First-principles data

[LDA] HfTaZr2Nb4W4 (Pmm2): average nearest-neighbor distance around Ta (CN = 16) = 3.158 Å